Simulation summary

formula  system  method  remark  result
the reaction Al(CH3)3F* → Al(CH3)3* + F* on Mo(321)  -  RPBE//rev-vdW-DF2  a bond is so stretched that an adsorbate may be little more than its pieces; only an estimate, as no saddle converged  E_a from the adsorbed reactant 0.32 eV
reaction Rh(EtCp)(chd)* → Rh(cyclo[C(CHCH3)CHCHCHCH])(chd)* + H* on Rh(111) precovered with 10.2 H per nm²  1.57 nm² cell, chd: 1,3-cyclohexadiene  rev-vdW-DF2  this method missed its lab check on clean surfaces' barriers  E_a from the adsorbed reactant 0.35 eV; E_TS(covered) − E_TS(clean), both relative to the gas phase 0.21 eV
H-transfer step from adsorbed RuH(PF₃)₂ to the Ru(0001) surface, RuH(PF₃)₂* → Ru(PF₃)₂* + H*  -  rev-vdW-DF2  this method missed its lab check; a bond is so stretched that an adsorbate may be little more than its pieces; a ligand is bound by another atom than usual  E_a from the adsorbed reactant 0.30 eV
elementary step cyclo[C(CHC)CCHCHCH]_ads → cyclo[C(CHC)CCCHCH]_ads + H_ads at the Al-terminated RuAl(100) surface  -  optB88-vdW//rev-vdW-DF2  the same calculation in rev-vdW-DF2 missed its lab check  E_a from the adsorbed reactant 1.73 eV
reaction cyclo[CH(SiCl3)CHCHCHCH]* → cyclo[CH(SiCl2)CHCHCHCH]* + Cl* on Ni/Si-terminated NiSi(010) (axes b < a < c)  -  r2SCAN+rVV10//rev-vdW-DF2  the same calculation in rev-vdW-DF2 missed its lab check  E_a from the adsorbed reactant 1.52 eV; TS energy vs. gas-phase reactant -1.17 eV
reaction AlI* → Al* + I* on Al-terminated θ-CuAl2(001)  -  r2SCAN+rVV10//rev-vdW-DF2  the same calculation in rev-vdW-DF2 missed its lab check  E_a from the adsorbed reactant 0.15 eV; TS energy vs. gas-phase reactant -2.07 eV
breakdown of CH₃CH(CH)NCH already adsorbed on Al/Co-terminated CoAl(110) into CH₃CHCH* and HCN*  -  RPBE//rev-vdW-DF2  -  E_a from the adsorbed reactant 0.55 eV
the reaction IrCl(CO)2* → Ir(CO)2* + Cl* on Ir(111)  -  RPBE//rev-vdW-DF2  -  E_a from the adsorbed reactant 0.24 eV
elementary step SiFI* + * → SiF* + I* on C54-TiSi₂(111) with Si termination  -  RPBE//rev-vdW-DF2  the saddle has no imaginary mode on a rigid slab  E_a from the adsorbed reactant 0.55 eV
breakdown of Al(C₂H₅)₂F already adsorbed on Al/Rh-terminated RhAl(110) into Al(C₂H₅)F* and C₂H₅*  -  rev-vdW-DF2  this method missed its lab check  E_a from the adsorbed reactant 0.15 eV; TS energy vs. gas-phase reactant -1.75 eV
reaction SiI₃CH₂CHCH₂(a) → SiI₂CH₂CHCH₂(a) + I(a) on δ-Ni₂Si(100), Ni termination, b < a < c axis convention  -  optB88-vdW//rev-vdW-DF2  the same calculation in rev-vdW-DF2 missed its lab check  E_a from the adsorbed reactant 0.46 eV; TS energy vs. gas-phase reactant -1.99 eV
surface reaction CCCC_ads → CCC_ads + C_ads on Si-terminated MoSi₂(112) in the tetragonal phase  -  rev-vdW-DF2  this method missed its lab check  E_a from the adsorbed reactant 1.82 eV
Pt(CH₂CHCH)* dissociation into Pt* and CH₂CHCH* on Si-terminated PtSi(011) (b < a < c setting)  -  r2SCAN+rVV10//rev-vdW-DF2  the same calculation in rev-vdW-DF2 missed its lab check  E_a from the adsorbed reactant 0.20 eV